Computed values

Task: estimate the PBE0-D3(BJ) result for the gas-phase reaction GaH2(CF3) → GaH2 + CF3.
Answer: r(Ga-C), leaving ligand, reactant geometry 2.025 angstrom, overall Wiberg-Mayer bond order between the leaving ligand and the rest of the complex 0.79, compliance-based force constant of the bond that breaks 201 N/m, sum of Bader atomic charges over the leaving ligand in the reactant -0.53 e and vertical electronic dissociation energy (unrelaxed fragments) 326 kJ mol⁻¹